crystal, space group, theory, G [GPa], Young's modulus of elasticity [GPa]
ZnTi4Si7, I-4m2, r²SCAN, 108, 255
Y4Ba3O9, R32, r2SCAN+rVV10, 51, 133
GaCoHf, P-62m, r²SCAN, 78, 200
Ti5Sr5O13, P-1, r²SCAN, 78, 198
Mg2NCl, R-3m, r²SCAN, 55, 136
NaBC, P63/mmc, r²SCAN, 119, 280
SiSe, Pnma, r2SCAN+rVV10, 18, 42
PtCu2, P-3m1, r²SCAN, 77, 204
ZnBeO2, I-42d, r²SCAN, 89, 229
Rh2MnSb, I4/mmm, r²SCAN, 75, 198
Ga4SrO7, C2/c, r²SCAN, 37, 100
Mo3ZrB2C2, Amm2, r²SCAN, 185, 457